First-principles data

the reaction CF3CO* → CF3* + CO* on Rh(111) precovered with 4.0 N per nm², 1.01 nm² cell | rev-vdW-DF2 | breaking C–C bond length in the transition state 2.03 Å | transition-state imaginary-mode wavenumber with immobile slab atoms, sign dropped 357 cm-1 | q_Bader(ads) at the TS -0.49 e | change in forward activation energy on including zero-point energy -0.08 eV
free pair of neutral strontium and lanthanum atoms, zero of energy at infinitely separated atoms, lowest electronic state obtained | scalar-relativistic Hartree-Fock (remark: not checked against measurements) | interaction energy at a separation of 0.8 Å 631.0 eV | interaction energy at a separation of 0.9 Å 410.7 eV | interaction energy at a separation of 1 Å 279.1 eV | interaction energy at a separation of 1.1 Å 194.4 eV | interaction energy at a separation of 1.2 Å 137.2 eV | interaction energy at a separation of 1.3 Å 96.57 eV
TiO2:Al,Ta (α-PbO2 type, 1 Al_Ti + 1 Ta_Ti per 8 f.u.), stress-free, lowest-energy arrangement identified | PBEsol (remark: the same calculation in r2SCAN+rVV10 missed its lab check; these methods wrongly put other TiO2 phases below rutile; the α-PbO2-type cell's phonons weren't tested) | ΔE vs. rutile -23.5 meV per formula unit
third transition state in the aqueous cleavage of the Si-O bond of Si((CH2)3NH2)(OH)2-OSiH3 (a cluster model of a low-k film or a silane's monolayer) by HF with H3O⁺, 3 further explicit waters, etchant at 1 mol/L, its parts already together, associative path; at this point: Si-O breaks | B3LYP-D4/C-PCM | length of the Si–O bond to the leaving group 2.316 Å | imag. freq. (abs. value) 133 cm-1
gaseous GaH2, name: gallium dihydride | ωB97M-V without VV10//ωB97X-D3(BJ) | permanent dipole moment (PDM) 0.29 D
CF3 adsorbed on Cl-terminated Si(100)-(2×1) with one Cl per dimer atom, intact molecule, surface coverage 0.85 nm^-2 | r2SCAN+rVV10 (remark: a bond of the surface opens) | shortest bond from adsorbate C to surface Si 1.96 Å | largest change in C-F bond length on adsorption 0.035 Å
Mo (110), bare, full inhibitor layer of benzenethiol (bound by PhSH → C6H5* + S* + ½ H2), 1.54 nm² slab cell, inhibitor loading 2.0 molecules/nm² | r2SCAN+rVV10 (remark: the first product reacted further; this form may be reached only by further steps) | diameter of the largest hole left once the weakest-bound molecule is removed 4.9 Å | van der Waals surface coverage 0.83 | largest pinhole diameter 2.2 Å | average layer height above the surface, taken at the molecules' uppermost atoms 2.9 Å
bare monoclinic HfO2(001), ordered monolayer of the thiol C11H24OS (R-SH → RS* + H*, R = 11-hydroxyundecyl, H* on a surface anion), 2.53 molecules per nm², 2 per cell | optB88-vdW on rev-vdW-DF2 geometries (remark: not checked against measurements; includes a rearrangement of the surface) | energy of reaction per attached molecule starting from the unfunctionalised substrate and the gas (negative if downhill) -2.79 eV
amorphous In-Ga oxide (In:Ga = 1:2), In atom (neighbours O at 2.07, 2.14, 2.18, 2.20, 2.32 and 2.52 Å; nearest metal Ga at 3.00 Å; 4.19 Å from the defect) at an O vacancy (charge +1; the missing O was bonded to 1 In and 3 Ga; nearest metals In at 2.0 Å, Ga at 2.1 Å, Ga at 2.2 Å, Ga at 2.4 Å and Ga at 3.1 Å) | r2SCAN (remark: not checked against measurements; a learned potential made the glass; this method's Ga and In couplings were 30 to 70% too small in two measured radicals; the isotropic part lacks core polarization; this form is never the stable one in HSE06) | ¹¹⁵In Fermi contact hyperfine coupling 116 MHz | ¹¹⁵In hyperfine coupling tensor principal component (smallest in magnitude) 114 MHz | middle eigenvalue of the In-115 hyperfine matrix (ordered by magnitude) 114 MHz | A_max(¹¹⁵In) (hyperfine principal value of largest magnitude) 121 MHz
O at a subsurface interstitial site of the Al/Sc-terminated Al3Sc(111) surface, 1.1 O atoms/nm², lowest-energy site within 2.15 Å below the surface | BEEF-vdW on rescaled rev-vdW-DF2 geometries (remark: the same calculation in rev-vdW-DF2 missed its lab check on pure metals) | energy of absorption of oxygen with respect to gaseous H2O minus H2 (negative when exothermic) -0.87 eV | energy relative to adsorbed O 1.29 eV
quartz (SiO2) [P3_221, trigonal], Re dopant on a Si site (Re_Si), total spin moment of 4 μB in the -1 charge state and 3 μB in the -2 charge state, with a metastable structure in the -2 charge state | DD-r2SCAN (remark: the spin is unsure; such values missed their lab check) | vertical luminescence energy for conduction-band electron capture, initial defect charge -1 0.25 eV | E_opt (vertical), electron photoionization to the conduction band from charge -2 3.83 eV | E_em^vert (h⁺ capture, initial q = -2) 6.75 eV | vertical photoionisation energy for hole release from charge state -1 10.33 eV
Al [Fm-3m, cubic], Ir substituting for Al at the (111) coherent twin boundary, relative to the bulk site | PBEsol on rescaled r2SCAN geometries (VASP) (remark: not checked against measurements) | E_seg (hexagonal stacking, 0.0 Å from the fault midplane) 0.006 eV | E_seg (cubic stacking, 2.3 Å from the fault midplane) 0.177 eV | E_seg (cubic stacking, 4.6 Å from the fault midplane) -0.028 eV
reaction cyclo[C(CH3)(Si)CHCHCHCH]* → (MeCp)* + Si* on Si-terminated PtSi(011) (axes b < a < c) | rev-vdW-DF2 | C-Si bond length in the transition state (breaking bond) 3.43 Å | transition-state imaginary-mode wavenumber with immobile slab atoms, sign dropped 106 cm-1 | q_Bader(ads) at the TS -0.03 e | change in forward activation energy on including zero-point energy -0.04 eV
a free-standing (010) film of 6 cation layers cut from polar orthorhombic (Pca21) Hf0.5Zr0.5O2, polar axis c, Hf and Zr in alternate planes, with 1 × (O replaced by 2 F) on each face per 27 Å² cell | r2SCAN+rVV10 (remark: not checked against measurements) | interlayer separation Δz between cation planes 1 and 2 (plane 1 at the surface, two-face average) 2.329 Å | interlayer separation Δz between cation planes 2 and 3 (plane 1 at the surface, two-face average) 2.699 Å | interlayer separation Δz between cation planes 3 and 4 (plane 1 at the surface, two-face average) 2.331 Å
amorphous InGaZnO4 with 6.9 OH per nm², reaction O-AlMe2* + H2O → O-AlMe(OH)* + CH4 (co-reactant's ligand exchange; following O-H* + AlMe3 → O-AlMe2* + CH4; the grafted Al is bonded to one O and one OH of the surface), 1.16 nm² cell | r2SCAN+rVV10 (remark: not checked against measurements; one patch of a glass that a learned potential made) | binding energy before reaction (negative if bound) -0.93 eV | energy change from the separated reactants to the separated products, at the energetically preferred site found -1.79 eV
SiCl4 on hydroxylated wurtzite ZnO(0001) (5.6 bridging OH/nm²), coverage 0.92 per nm², reacted: split into SiCl3 (on O) and Cl (on Zn), 1 Si-Cl bond opened | r2SCAN+rVV10 (remark: not checked against measurements; the slab has an unscreened polarization field; other products may be lower) | reactive adsorption energy from the gas (negative if exothermic) -3.51 eV